Simulation summary

compound & case & theory & e²qQ/h for ²⁵Mg [MHz] & integrated spin magnetization in the atom's Voronoi volume [electrons] \\
\hline
B1 magnesia & Au incorporated on the Mg sublattice (Au$_{\mathrm{Mg}}$), charge +2, spin 1/2, about D4h symmetry, nucleus: Mg with 6 O at 2.04 to 2.11 Å, 4.29 Å from the atom with the most spin, mean of 2 alike & DD-PBE0 on HSE06 geometries & -0.73 & 0.010 \\